{"formula": "monoclinic WV₂O₇", "sg": "P2₁/c", "xc": "r²SCAN+U+rVV10", "E_f [eV/atom]": -2.33}
{"formula": "CdAlGeAs3", "sg": "C2", "xc": "r²SCAN+rVV10", "E_f [eV/atom]": -0.28}
{"formula": "orthorhombic AlZn₂Ni", "sg": "Pmma", "xc": "DFT (r2SCAN)", "E_f [eV/atom]": -0.32}
{"formula": "monoclinic GaSrO", "sg": "P2₁/m", "xc": "DFT (r2SCAN)", "E_f [eV/atom]": -1.85}
{"formula": "tetragonal Ti₃Zn₂O₈", "sg": "P4̄", "xc": "DFT (r2SCAN)", "E_f [eV/atom]": -2.64}
{"formula": "IrTaO5", "sg": "P2/c", "xc": "r²SCAN+rVV10", "E_f [eV/atom]": -1.93}
{"formula": "CuFeGaRhO5", "sg": "P3m1", "xc": "r²SCAN+U+rVV10", "E_f [eV/atom]": -1.42}
{"formula": "Ga3O4", "sg": "R3m", "xc": "DFT (r2SCAN)", "E_f [eV/atom]": -1.93}
{"formula": "monoclinic Y₂MoO₇", "sg": "Cc", "xc": "r²SCAN+rVV10", "E_f [eV/atom]": -2.83}
{"formula": "tetragonal Fe₅O₈", "sg": "P4₃2₁2", "xc": "r²SCAN+U", "E_f [eV/atom]": -1.56}
{"formula": "orthorhombic Pd₅Ni₃Te", "sg": "Amm2", "xc": "DFT (r2SCAN)", "E_f [eV/atom]": -0.06}
{"formula": "tetragonal FeCuLuSrO₅", "sg": "P4mm", "xc": "r²SCAN+U", "E_f [eV/atom]": -2.46}
{"formula": "rhombohedral Ta₃C₂O₂", "sg": "R3̄m", "xc": "r²SCAN+rVV10", "E_f [eV/atom]": -1.54}
{"formula": "Ba3Sn3N4", "sg": "C2", "case": "no spin", "xc": "DFT (r2SCAN)", "E_f [eV/atom]": -0.48}
{"formula": "HfSn3", "sg": "Pmma", "xc": "DFT (r2SCAN)", "E_f [eV/atom]": -0.16}
{"formula": "Co", "sg": "Im-3m", "xc": "DFT (r2SCAN)", "E_f [eV/atom]": -0.01, "experiment": "Co (β, fcc, Fm-3m): formation enthalpy = 0.11 kcal/mol (298 K, relative to α hexagonal Co)"}
{"formula": "monoclinic RuTc₅Sb", "sg": "P2₁/m", "xc": "DFT (r2SCAN)", "E_f [eV/atom]": 0.01}
{"formula": "triclinic Ti₄Te₅", "sg": "P1", "xc": "r²SCAN+rVV10", "E_f [eV/atom]": -0.73}
{"formula": "cubic Fe₃Bi₄O₁₂", "sg": "I4̄3d", "xc": "r²SCAN+U", "E_f [eV/atom]": -1.26}
{"formula": "monoclinic IrNdPbLiO₆", "sg": "P2₁", "xc": "DFT (r2SCAN)", "E_f [eV/atom]": -1.88}
{"formula": "orthorhombic Zr₃O₂", "sg": "Ama2", "xc": "DFT (r2SCAN)", "E_f [eV/atom]": -2.34}
{"formula": "monoclinic silver metaniobate", "sg": "C2/m", "xc": "DFT (r2SCAN)", "E_f [eV/atom]": -2.08}
{"formula": "orthorhombic CoCuBa₂N₂", "sg": "Pbcm", "xc": "DFT (r2SCAN)", "E_f [eV/atom]": -0.51}
{"formula": "trigonal Be₂CaAs₂", "sg": "P3̄m1", "xc": "DFT (r2SCAN)", "E_f [eV/atom]": -0.76}